crystal & case & theory & remark & stretched Ti-Cl bond length in the TS geometry (bond breaking) [Å] & rigid-slab imaginary frequency at the first-order saddle point, given as a positive number [cm-1] & zero-point energy correction to the forward activation energy [eV] \\
\hline
reaction Ti(N(CH3)2)2Cl2* → Ti(N(CH3)2)2Cl* + Cl* on Al-terminated γ-TiAl(110) precovered with 19.0 Ti per nm² & slab cell with a surface area of 1.37 nm² & rev-vdW-DF2 & the surface itself rearranges; the layer rearranges into a lower form than its reference; further bonds break past the saddle & 2.98 & 79 & -0.01 \\